GGA-PBEsol predicts that the band of the O-H stretch of hydrogen-bonded OH bonded to Si (the highest in wavenumber of 3 such; one mode per cell) at the reacting site after the step O-H* + Si(nPr)(OMe)3 → O-Si(nPr)(OMe)2* + MeOH on low-cristobalite SiO2(101) (single-silanol coverage: 4.9 nm⁻²) (1.6 nm² per periodic cell) (remark: such values missed their lab check in r2SCAN+rVV10; the product may have lower forms) has a band position (harmonic approximation) of 3378 cm⁻¹. rev-vdW-DF2 predicts that the band of the Si-H stretch of SiH bonded to three Si (one mode per cell) at the reacting site after the step NH3(g) → NH2* + H* (at two bonded surface atoms (bare Si and bare Si)) on otherwise H-covered Si(110) (1.3 nm² cell) (remark: the product may have lower forms) has a band position (harmonic approximation) of 2071 cm⁻¹. RPBE at r2SCAN's lattice predicts that a N-on-Si antisite in β-silicon nitride (charge +2, Cs symmetry, local vibrational mode: the 2nd highest of 4) (remark: may lie within the host's longitudinal optical band) has a harmonic wavenumber ν̃ of 1135 cm⁻¹. HSE06 at r2SCAN's lattice predicts that an interstitial N atom in IGZO (space group P2/m) (Ga and Zn ordered in rows, charge 0, C1 but nearly Cs symmetry, local vibrational mode: the highest of 2, mainly a stretch of O-N) (remark: its lab check passed, but had no case like this) has a harmonic wavenumber ν̃ of 1246 cm⁻¹. rev-vdW-DF2 gives the band of the scissor of PH2 bonded to Ge (one mode per cell) at the reacting site after the step PH3(g) → PH2* + H* (at two bonded surface atoms (bare Ge and bare Ge)) on H/Ge(110) (H-capped everywhere but the reacting site) (1.4 nm² per periodic cell) (remark: the product may have lower forms) a band position (harmonic approximation) of 1044 cm⁻¹. GGA-PBEsol gives the band of the bend of OH bonded to two Al (one mode per cell) at the reacting site before the step O-HfCl3* + H2O → O-HfCl2(OH)* + HCl (earlier: HfCl4 binds at O-H and loses Cl as HCl) on hydroxylated α-Al2O3(0001), with 15.3 bridging OH per nm² (1.4 nm² cell) (remark: such values missed their lab check in r2SCAN+rVV10) a band position (harmonic approximation) of 919 cm⁻¹. r2SCAN+rVV10 gives the band of the N-H stretch of weakly hydrogen-bonded NH bonded to three Al (6 modes per cell) on AlN(10-10), with one OH on each top Al and one H on each top N (0.9 nm² cell) an intensity-weighted average harmonic wavenumber of 3337 cm⁻¹ and a harmonic frequency with H replaced by D of 2437 cm⁻¹. r2SCAN+rVV10 predicts that the band of the O-H stretch of hydrogen-bonded OH bonded to two Hf (2 modes per cell) at the reacting site before the step O-H* + SiMe3(NMe2) → O-SiMe3* + HNMe2 on OH-covered monoclinic HfO2(-111) (2.3 terminal OH nm⁻², 2.3 bridging OH nm⁻²) (1.3 nm² per periodic cell) (remark: such values missed their lab check in r2SCAN+rVV10) has an intensity-weighted average harmonic wavenumber of 3110 cm⁻¹ and a harmonic frequency with H replaced by D of 2269 cm⁻¹.